zinc blende Al0.75Sc0.25N with P on 8.33% of the anion sites, cell and ions relaxed to zero stress, single Al36Sc12P4N44 SQS cell by r2SCAN+rVV10 -> volume per cation 23.90 Å3